GaAl7N8 (Cm), Mg on Al's site, an ordered alloy, on the 2a site with 4 N neighbours at a mean 1.90 Å; r2SCAN meta-GGA; r_min(Mg–N), charge state q = 0: 1.99 angstrom; off-centre displacement of the Mg atom at charge 0: 0.10 angstrom
non-crystalline Al2O3 with 7.2 surface OH groups per square nanometer, reaction Mo(CO)6 → Mo(CO)5* + CO at a full inhibitor layer of HCOOH (bound by HCOOH + OH* → CHO2* + H2O; 4.5 per nm²), 1.11 nm² cell; HSE06-D3(BJ)//r2SCAN+rVV10 (remark: not checked against measurements; from a constrained structure, not a true saddle; one patch of a glass that a learned potential made; the slab has a lower form); energy of the transition state with respect to the separated reactants: 1.76 eV; activation barrier relative to the adsorbed state: 2.41 eV
Ru(CH2CHCHCH2)(CO)(ads) → Ru(CO)(ads) + CH2CHCHCH2(ads) on Ru(0001); rev-vdW-DF2 (remark: this method puts whole depositions too far uphill); reaction energy for separately adsorbed reactants and products: 0.16 eV
O-doped InP (F-43m, 3.1×10²⁰ cm⁻³, 1.56% of P sites substituted), periodic array of neutral dopants, at the undoped r2SCAN+rVV10 lattice; r2SCAN meta-GGA (remark: not checked against measurements); average linear lattice strain if the cell were allowed to relax: -0.177 %; relative change in lattice parameter per unit dopant concentration: -5.77 Å^3; calculated band gap change due to dopant-induced lattice strain alone: 0.031 eV
an isolated pair of neutral Ru and Ag atoms, lowest electronic state found, head-on collision, by centre-of-mass energy; scalar-relativistic r2SCAN (remark: not checked against measurements); apsis of the collision at 1000 eV: 0.697 angstrom; apsis of the collision at 3000 eV: 0.4981 angstrom
monoclinic zirconium oxide (P2_1/c), point defect W_Zr, charge +2; r2SCAN meta-GGA; O Bader charge averaged over 2 atoms located 1.9 Å from the center of the defect: -1.16 e; O Bader charge averaged over 3 atoms located 2.0 Å from the center of the defect: -1.25 e; O Bader charge averaged over 2 atoms located 2.2 Å from the center of the defect: -1.31 e; Bader charge on a single Zr atom at 3.4 Å from the defect centre: 2.67 e; Zr Bader charge averaged over 5 atoms located 3.5 Å from the center of the defect: 2.67 e; Bader charge on a single Zr atom at 3.6 Å from the defect centre: 2.67 e
germanium (P6_3/mmc), Hf substituting for Ge at the I3-type (T2) stacking fault on the (0001) plane, charge 0; HSE06 on r2SCAN geometries (VASP) (remark: not checked against measurements); ΔE_seg (site adjacent to the fault plane, nearest position, negative = segregation favored): 0.093 eV; segregation energy at the lowest-energy site near the fault (negative = bound): 0.079 eV
unfunctionalized (0001) face of hexagonal La2O3, N atom (in C2H6N; bonded to 2 C, and to 2 La of the surface) of the adsorbed product of the step SiMe3(NMe2) → SiMe3* + NMe2*, coverage 0.83 per nm²; r2SCAN on r2SCAN+rVV10 geometries (remark: the product may have lower forms; a little less sure, as it converged slowly); Bader charge on N in the core-hole state, including the charge of the hole: -1.19 e; screening electrons gained by the adsorbate with the core hole (Bader count, which overstates charge transfer): 0.25
(Sc + Ta)-doped rutile TiO2 (8-f.u. cell, Ti sites substituted with 1 Sc and 1 Ta), lowest arrangement found, stress-free, space group Cm, the ideal rutile cell's axes a ≤ b, single domain at 0 K and fixed strain; r2SCAN+rVV10 with PBEsol's Born charges and ε∞ (remark: this method missed its lab check; a very soft mode makes the permittivity uncertain along one axis; functionals give different space groups; the cell is polar, so this may be a frozen ferroelectric's response; undoped rutile TiO2 comes out much too soft); mean static dielectric constant ε0: 397; static dielectric tensor component εaa: 540; static dielectric tensor component εbb: 540; c-axis static dielectric constant: 122
h-boron nitride, point defect Sn_B, with the pure elements as reservoirs; rev-vdW-DF2 with HSE06 band edges (remark: not converged with the cell's size; not checked against measurements); midgap formation energy: 7.25 eV; lowest-formation-energy charge state at midgap: -1 e
[Mn(NH3)2(H2O)4]²⁺ = [Mn(NH3)2(OH)(H2O)2]⁺ + H2O + H⁺ (aqueous); PBE0-D3(BJ)/SMD//B3LYP-D4 with no outer waters and a literature proton hydration energy (remark: the same calculation in ωB97M-V/SMD missed its lab check; the method's mean absolute error on like measurements is 4.1 log units); dissociation constant (pKa, 25 °C): 12.8
the gas-phase ion-pair formation e⁻ + SiH(OMe)2 → Si(OMe)2⁺ + H⁻ + e⁻; PBE0-D3(BJ)//ωB97X-D3(BJ) (remark: not checked against measurements); thermochemical threshold at 0 K: 9.62 eV
monoclinic HfO2 (P21/c), Cr on Hf's site, charge +2, spin 1, about C1 symmetry, nucleus: Hf with 7 O at 2.01 to 2.29 Å, 3.93 Å from the atom with the most spin; PBEsol on HSE06 geometries (remark: a lower, rearranged state exists; not a gapped ground state in this method); Voronoi spin population of the atom: -0.008 electrons
MeCHO adsorbed on bare θ-TaN(0001), ending in Ta, coverage 1.12 per nm², intact; vdW-DF2 (remark: the surface is metastable, as it has a lower form); shortest interfacial O-Ta bond, adsorbate O to substrate Ta: 2.15 angstrom
Ni12Y2As7 (P-6), r2SCAN structure; PBEsol + Boltzmann transport with a constant mean free path (remark: the same calculation in r2SCAN missed its lab check; so anisotropic that a polycrystal's value can lie far from the mean); Hall carrier density at 295 K from the absolute value of the average Hall coefficient: 0.721 ×10²² cm⁻³; Hall mobility per nm of mean free path at 295 K: 3.11 cm² V⁻¹ s⁻¹
one Ar atom on free-standing graphene with a six-atom hole (one ring); r2SCAN+rVV10 (remark: r2SCAN+rVV10 missed its lab check on the few such cases measured); ΔE (free gas → permeation TS): 0.37 eV; physical adsorption energy (negative = energetically favorable): -0.115 eV; Ea for membrane permeation (from the physisorbed state): 0.48 eV
Pd3Li2B (P4_332), r2SCAN structure; r2SCAN+SOC; ρ₀λ product (constant mean free path approximation): 23.3 ×10⁻¹⁶ Ω m²
reaction between surface-bound MoO2Cl2 and one hydrogen adatom that leaves MoO2Cl and HCl adsorbed on the Si-terminated (10-11) face of hexagonal MoSi2; harmonic transition-state theory on r2SCAN+rVV10//rev-vdW-DF2 (remark: the same calculation in rev-vdW-DF2 missed its lab check on barriers; the saddle is only one stage's, and another may be higher; DFT didn't follow the whole path); log10 of the forward rate coefficient in s⁻¹ per surface site at 200 °C, for unit coverages of the reactants: -4.0; log10 of the forward rate coefficient in s⁻¹ per surface site at 300 °C, for unit coverages of the reactants: -0.9; log10 of the forward rate coefficient in s⁻¹ per surface site at 400 °C, for unit coverages of the reactants: 1.3; log10(k_rev/s⁻¹) at 300 °C, per site at unit coverages: 8.2
one Al atom on free-standing monolayer h-BN with a V_B + 3 O complex (single B vacancy, 3 rim atoms replaced by O); r2SCAN+rVV10 (remark: this method missed its lab check); binding energy at the most stable site, relative to the free atom (positive = bound): 0.51 eV; ETS (through-sheet penetration, free atom = 0): 0.80 eV; ΔE at the most stable site vs. bulk Al: 3.22 eV; energy at the through-sheet saddle point with respect to bulk aluminum: 4.54 eV; energy of the lowest-energy site referenced to the adatom on the pristine sheet: -0.22 eV; energy change from an adatom on the pristine sheet to the transition state for crossing the sheet: 1.10 eV
isolated neutral Ge–Cs atom pair, lowest electronic state found, classical scattering by the repulsive part of the potential, by centre-of-mass energy; scalar-relativistic CCSD(T) (remark: not checked against measurements); MTCS at 100 eV: 5.15 Å²; MTCS at 300 eV: 3.12 Å²
non-crystalline Ta2O5 bearing 4.7 surface OH groups per nm², reaction O-H* + HfCl4 → O-HfCl3* + HCl (first ligand exchange), 1.27 nm² cell; RPBE//r2SCAN+rVV10 (remark: r2SCAN+rVV10 missed its lab check on barriers; one patch of a glass that a learned potential made); activation energy Ea measured from the adsorbed state: 0.21 eV; barrier height measured from the separated reactants: -0.08 eV; reverse barrier from the adsorbed products: 0.36 eV
beta-Ga2O3 (C2/m), C on O's site next to interstitial H, charge 0, spin 1/2, on the O site with 3 Ga at a mean 1.91 Å, about Cs symmetry, nucleus: O with 4 Ga at 1.87 to 2.09 Å, 2.87 Å from the atom with the most spin, mean of 2 alike; HSE06 hybrid DFT (remark: this charge is never the stable one); principal component of A(¹⁷O) with the smallest absolute value: -3.87 MHz; ¹⁷O HFC principal value Aii (second largest in magnitude): -3.90 MHz; oxygen-17 hyperfine interaction tensor eigenvalue farthest from zero: -18.6 MHz; core-polarization contribution to the ¹⁷O isotropic hyperfine coupling constant: 3.87 MHz
Ir(111)-(2×2) with 0.25 ML of O in fcc sites, N atom (bonded to N) of intact adsorbed N2, coverage 0.98 per nm²; PBEsol ΔSCF on r2SCAN+rVV10 geometries (remark: not checked against measurements); N 1s binding energy shift relative to N bonded to N in gas-phase N2, after adding the work function of the adsorbate-free surface: -5.19 eV
GaN(0001) under +3.0% lateral strain with an adlayer of hydrogen outside the reaction site, reaction CH3* + H* → CH4(g) (recombinative desorption) at two neighbouring top atoms (Ga-CH3 and Ga-H), H on three top atoms in four, 1.11 nm² cell; r2SCAN+rVV10; net Bader charge of the reacting H atom at the saddle point: 0.08 e; net Bader charge of the reacting C atom at the saddle point: -0.43 e